Computed values

At the r2SCAN+rVV10 level, monoclinic InZnSb$_{2}$Se$_{4}$S$_{2}$ in P2$_{1}$/m shows a density of 5.20 g/cm³, an energy above competing phases of 90 meV/atom, a cohesive energy of 3.13 eV/atom and a states at Fermi level of 0.39 per eV per atom.
According to r2SCAN meta-GGA, MgIn2Al6As8Te in Cmc21 has a density of 4.21 g/cm³, an energy above competing phases of 34 meV/atom and a cohesive energy of 3.55 eV/atom.
According to r2SCAN meta-GGA, trigonal Be$_{6}$BN$_{4}$ in P$\bar{3}$m1 has a density of 2.68 g/cm³, an energy above competing phases of 215 meV/atom, a cohesive energy of 5.28 eV/atom and a states at Fermi level of 0.05 per eV per atom.
According to r2SCAN+rVV10, rhombohedral Ti$_{2}$CF$_{2}$ in R$\bar{3}$m has a density of 4.32 g/cm³, an energy above competing phases of -16 meV/atom, a cohesive energy of 6.30 eV/atom and a states at Fermi level of 0.39 per eV per atom.
According to r2SCAN meta-GGA, hexagonal TaSc$_{2}$C$_{2}$Br in P6$_{3}$/mmc has a density of 7.11 g/cm³, an energy above competing phases of 31 meV/atom, a cohesive energy of 6.48 eV/atom and a states at Fermi level of 0.15 per eV per atom.
According to r2SCAN meta-GGA, rhombohedral Ga$_{7}$Ag$_{6}$O$_{14}$ in R$\bar{3}$ has a density of 6.84 g/cm³, an energy above competing phases of 39 meV/atom, a cohesive energy of 4.27 eV/atom and a states at Fermi level of 0.24 per eV per atom.
According to r2SCANh, monoclinic Ag$_{47}$TlS$_{24}$ in Pm has a density of 6.75 g/cm³ and an energy above competing phases of 12 meV/atom.
According to r2SCAN meta-GGA, Sr2CaZn2 in I4/mmm has a density of 3.59 g/cm³, an energy above competing phases of 32 meV/atom, a cohesive energy of 1.88 eV/atom and a states at Fermi level of 0.71 per eV per atom.
At the r2SCAN meta-GGA level, rhombohedral HoLiTe$_{2}$ in R$\bar{3}$m shows a density of 6.20 g/cm³ and an energy above competing phases of -29 meV/atom.
Experiment gives YB4 (P4/mbm) a density of 4.29 g/cm³ (UB4 type, single crystal, grown in Al flux). According to r2SCAN meta-GGA, YB4 in P4/mbm has a density of 4.33 g/cm³, an energy above competing phases of -115 meV/atom, a cohesive energy of 6.44 eV/atom and a states at Fermi level of 0.10 per eV per atom.
At the r2SCAN meta-GGA level, monoclinic WTi$_{3}$ in P2$_{1}$/m shows a density of 8.09 g/cm³, an energy above competing phases of 69 meV/atom, a cohesive energy of 5.46 eV/atom and a states at Fermi level of 1.42 per eV per atom.
According to r2SCAN meta-GGA, orthorhombic Zn$_{4}$Er$_{3}$Si$_{4}$ in Fmm2 has a density of 7.10 g/cm³, an energy above competing phases of 61 meV/atom and a states at Fermi level of 0.28 per eV per atom.
According to r2SCAN+U, triclinic Mn$_{8}$LaSr$_{7}$Se$_{8}$O$_{48}$ in P1 has a density of 4.75 g/cm³ and an energy above competing phases of 88 meV/atom.
According to r2SCAN meta-GGA, cubic Ru$_{2}$NbSc in F$\bar{4}$3m has a density of 8.87 g/cm³, an energy above competing phases of 564 meV/atom, a cohesive energy of 5.79 eV/atom and a states at Fermi level of 0.83 per eV per atom.
At the r2SCAN+rVV10 level, orthorhombic BeLiB$_{5}$As in Cmce shows a density of 3.16 g/cm³, an energy above competing phases of 21 meV/atom and a cohesive energy of 5.27 eV/atom.
At the r2SCAN meta-GGA level, hexagonal Zn$_{3}$Ni$_{2}$Ca in P6/mmm shows a density of 6.37 g/cm³, an energy above competing phases of 19 meV/atom, a cohesive energy of 2.93 eV/atom and a states at Fermi level of 0.46 per eV per atom.
According to r2SCAN meta-GGA, SrB2O3F2 in P21/c has a density of 4.10 g/cm³ and a cohesive energy of 6.25 eV/atom.
According to r2SCAN+D3, tetragonal Hf$_{17}$Te$_{18}$ in P4mm has a density of 9.92 g/cm³, an energy above competing phases of 16 meV/atom and a states at Fermi level of 0.33 per eV per atom.
At the r2SCAN meta-GGA level, hexagonal TiMg$_{2}$O$_{3}$ in P$\bar{6}$m2 shows a density of 4.27 g/cm³, an energy above competing phases of 88 meV/atom and a cohesive energy of 5.60 eV/atom.
At the r2SCAN+rVV10 level, monoclinic WAlO$_{4}$F in C2/c shows a density of 5.09 g/cm³, an energy above competing phases of 51 meV/atom and a cohesive energy of 6.32 eV/atom.
At the r2SCAN+U level, TiGe2V2O10 in P42/mnm shows a density of 5.17 g/cm³ and an energy above competing phases of 10 meV/atom.
At the r2SCAN meta-GGA level, tetragonal Pb$_{2}$Nb$_{3}$Ta$_{3}$ in P4mm shows a density of 12.13 g/cm³, an energy above competing phases of 115 meV/atom, a cohesive energy of 5.99 eV/atom and a states at Fermi level of 0.88 per eV per atom.
At the r2SCAN+rVV10 level, Zn4Be12Se15 in I-43m shows a density of 4.69 g/cm³, an energy above competing phases of 45 meV/atom and a cohesive energy of 3.87 eV/atom.
According to DFT (PBEsol), orthorhombic Re$_{2}$MoB in Cmcm has a density of 16.04 g/cm³ and a states at Fermi level of 0.44 per eV per atom.
At the r2SCAN+rVV10 level, hexagonal Be$_{3}$ZnTe$_{4}$ in P6$_{3}$mc shows a density of 5.26 g/cm³, an energy above competing phases of 17 meV/atom and a cohesive energy of 3.38 eV/atom.
At the r2SCANh level, tetragonal Ir$_{3}$RuNa$_{4}$Si$_{4}$ in P$\bar{4}$2m shows a density of 6.43 g/cm³ and an energy above competing phases of 37 meV/atom.
According to r2SCAN meta-GGA, rhombohedral V$_{2}$ScO$_{4}$ in R3m has a density of 4.44 g/cm³ and a cohesive energy of 6.47 eV/atom.
According to DFT (PBEsol), rhombohedral Cd$_{30}$RaS$_{31}$ in R$\bar{3}$ has a density of 6.13 g/cm³ and an energy above competing phases of 94 meV/atom.
According to HSE06 hybrid DFT, hexagonal InNdSbN in P6$_{3}$mc has a density of 6.71 g/cm³ and an energy above competing phases of 155 meV/atom.
According to r2SCAN meta-GGA, monoclinic Ca$_{3}$Ba$_{2}$Si$_{2}$N$_{6}$ in C2/c has a density of 4.21 g/cm³ and a cohesive energy of 4.99 eV/atom.
At the r2SCAN meta-GGA level, rhombohedral Al$_{3}$GaRh$_{2}$Mn in R3m shows a density of 6.61 g/cm³, an energy above competing phases of 26 meV/atom, a cohesive energy of 4.71 eV/atom and a states at Fermi level of 0.27 per eV per atom.
According to r2SCAN meta-GGA, rhombohedral RhGaO$_{3}$ in R$\bar{3}$ has a density of 7.19 g/cm³, an energy above competing phases of 70 meV/atom and a cohesive energy of 4.79 eV/atom.